amorphous mixed oxide of indium, gallium and zinc in the atomic proportions 5:1:6, In atom (bonded to 6 O at 2.14 to 2.35 Å), defect-free, quenched sample 6 by HSE06 on r2SCAN geometries (remark: such values missed their lab check, which had only other elements; a learned potential made the glass) => ¹¹⁵In quadrupolar coupling constant C_Q 84 MHz
the aqueous cleavage of the Si-Si bond of SiF3-Si(SiH3)(GeH3)2 (a cluster model of SiGe) by water, 3 further explicit waters, in pure water, associative path by r2SCAN-D4/SMD//B3LYP-D4 (remark: this method missed its lab check; the change with temperature is unreliable) => lg(k/s⁻¹) per bond from Eyring theory in pure H2O at 80 °C 1.7, lg(k/s⁻¹) per bond from Eyring theory in pure H2O at 160 °C 2.2
gas-phase electron-impact dissociative ionization MoO<sub>2</sub>Cl<sub>2</sub>(AsH<sub>3</sub>) + e⁻ → Cl⁺ + MoO<sub>2</sub>Cl(AsH<sub>3</sub>) + 2e⁻ by CCSD(T)//ωB97X-D3(BJ) (remark: not checked against measurements; some of this molecule's thresholds have a large triples correction) => thermodynamic threshold energy at 0 K 16.33 eV
amorphous In-Ga oxide (In:Ga = 2:1), O atom (bonded to 2 In and 1 Ga at 1.86 to 2.28 Å), defect-free, quenched sample 5 by HSE06 on r2SCAN geometries (remark: such values missed their lab check; a learned potential made the glass) => NQCC C_Q for ¹⁷O 4.85 MHz